| formula | space group | theory | remark | mixing enthalpy with respect to Pa-3 CoS2 and Pa-3 CoSe2 [meV/atom] |
|---|---|---|---|---|
| rhombohedral ordered CoSe1.25S0.75 | R3 | LDA | doubtful: it includes the strain energy of another functional's geometry | -1.041 |